tetragonal GaGe2Bi(110) slab [I-42d], 10.6 Å slab; HSEsol; density of states within about 0.2 eV of the Fermi energy: 0.098 states/eV per atom
cubic CaAuAgIn(110) slab [F-43m], 9.8 Å slab; SG4 (remark: doubtful); density of states within about 0.2 eV of the Fermi energy: 0.501 states/eV per atom
tetragonal Nb4CrSi3(101) slab [I4/mcm], 10.9 Å slab; r2SCAN meta-GGA; density of states within about 0.2 eV of the Fermi energy: 0.631 states/eV per atom
tetragonal La2ScZn(110) slab [P4mm], 10.0 Å slab; DFT-LDA; density of states within about 0.2 eV of the Fermi energy: 1.374 states/eV per atom
hexagonal Zr6VGa2(10-10) slab [P-62m], 19.6 Å slab; r2SCAN meta-GGA; density of states within about 0.2 eV of the Fermi energy: 0.940 states/eV per atom
monoclinic ordered CoSn0.5Ge0.5(001) slab [P21/c], 5.4 Å slab; HISS; density of states within about 0.2 eV of the Fermi energy: 0.184 states/eV per atom; spin polarization ratio near the Fermi energy: 60.64 %; max. atomic spin moment m_s: 1.985 μ_B
rock-salt UAs; HSE06 hybrid DFT; density of states within about 0.2 eV of the Fermi energy: 0.834 states/eV per atom; spin polarization ratio near the Fermi energy: 71.32 %; max. atomic spin moment m_s: 2.341 μ_B; vs lab value: ordered moment = 2.2 μB (NaCl type, for U, low-temperature f1A magnetic phase, neutron diffraction)
monoclinic Fe2Co3Ni2(100) slab [C2/m], 3.8 Å slab; HSE06 hybrid DFT; density of states within about 0.2 eV of the Fermi energy: 0.207 states/eV per atom; spin polarization ratio near the Fermi energy: 8.66 %; max. atomic spin moment m_s: 3.378 μ_B
cubic MgIr2In [Fm-3m]; r2SCAN+SOC; density of states within about 0.2 eV of the Fermi energy: 0.306 states/eV per atom; average electron speed at the Fermi level: 8.111 10⁵ m/s
tetragonal CoPdP(100) slab [P4/nmm], 5.3 Å slab; HSE06 hybrid DFT; density of states within about 0.2 eV of the Fermi energy: 0.294 states/eV per atom
hexagonal YPt2Al(11-20) slab [P63/mmc], 10.8 Å slab; r2SCAN meta-GGA; density of states within about 0.2 eV of the Fermi energy: 0.467 states/eV per atom
SrCu3, (11-20) film, about 10 Å thick, with Au for the outermost Cu; DFT (PBEsol) (remark: doubtful); density of states within about 0.2 eV of the Fermi energy: 0.432 states/eV per atom